DFT results

| Crystal | System | Method | Remark | Result |
|---|---|---|---|---|
| bare Ru(0001) surface | tris(acetylacetonato)ruthenium adsorbed on a full inhibitor layer of aniline (bound by aniline → C6H6N* + ½ H2; 1.9 per nm²), less one molecule per cell,, simulation cell cross-section 1.57 nm² | rev-vdW-DF2//r2SCAN+rVV10 | not checked against measurements | ΔE_ads for the molecularly adsorbed state (negative = stable) -2.55 eV |
| bare W(110) surface | reaction HfCl4 → HfCl3* + Cl* at a full inhibitor layer of benzoic acid (bound by PhCOOH → C7H5O2* + ½ H2; 2.0 per nm²), simulation cell cross-section 1.48 nm² | rev-vdW-DF2//r2SCAN+rVV10 | not checked against measurements; the inhibitors move aside, over an unknown barrier | ΔE, separated reactants → adsorbed products -0.66 eV |
| amorphous SiO2 with 4.1 OH per nm² | reaction O-[C3H9Si]* + SiH2I2 → O-SiH2I* + [C3H9Si]I at a full inhibitor layer of (dimethylamino)trimethylsilane (bound by SiMe3(NMe2) + H* → SiC3H9* + C2H7N; 2.8 per nm²), less one molecule per cell,, 1.45 nm² cell, gas at 10 Pa | transition-state theory on HSE06-D3(BJ)//r2SCAN+rVV10 | not checked against measurements; one patch of a glass that a learned potential made; the slab has a lower form; with estimated vibrations | log10 of the site-normalized net reaction rate in s⁻¹ at 250 °C, with competing channels neglected -18.2; log10 of the site-normalized net reaction rate in s⁻¹ at 400 °C, with competing channels neglected -14.4; log10 of the site-normalized net reaction rate in s⁻¹ at 550 °C, with competing channels neglected -11.9 |
| clean (100)-oriented TiN surface | reaction Mo(MeCp)(CO)2(NO) → Mo(MeCp)(CO)2(NO)* (between the inhibitors; Mo(MeCp)(CO)2(NO) = dicarbonyl(methylcyclopentadienyl)(nitrosyl)molybdenum) at a full inhibitor layer of acetylacetone (enol) (bound by Hacac → C5H7O2* + ½ H2; 3.4 per nm²), less one molecule per cell,, 1.78 nm² slab cell, gas phase at 10 Pa | transition-state theory on rev-vdW-DF2//r2SCAN+rVV10 | not checked against measurements; from a constrained structure, not a true saddle; the top may be a constrained point on the way into the layer; with estimated vibrations | log10 of the site-normalized net reaction rate in s⁻¹ at 150 °C, with competing channels neglected -6.6 |
| amorphous HfO2 at an OH density of 6.7 per nm² with adsorbed Ru(chd)(CO)2*, formed by loss of CO from Ru(chd)(CO)3 | reaction Ru(chd)(CO)2* + H2 → Ru(chd)(CO)2(H2) (which leaves the surface), simulation cell cross-section 1.19 nm² | ωB97M-V//r2SCAN+rVV10 | not checked against measurements; one patch of a glass that a learned potential made | Ea from the adsorbed state 0.55 eV; ETS relative to the separated reactants 0.43 eV; ΔE, separated reactants → adsorbed products -0.08 eV; E(separated products) − E(separated reactants) 0.87 eV; reaction energy for desorption of the gaseous product 0.94 eV |
| bare Cu(111) surface | reaction Ru(EtCp)2 → Ru(EtCp)* + EtCp* (Ru(EtCp)2 = bis(ethylcyclopentadienyl)ruthenium) at a full inhibitor layer of butylsilane (bound by SiH3(nBu) → SiC4H11* + ½ H2; 6.1 per nm²), simulation cell cross-section 1.48 nm² | rev-vdW-DF2//r2SCAN+rVV10 | not checked against measurements; a surface atom is drawn up, over an unknown barrier; from a constrained structure, not a true saddle; its electronic state is in doubt | ETS relative to the separated reactants 4.87 eV; Ea from the adsorbed state 5.31 eV |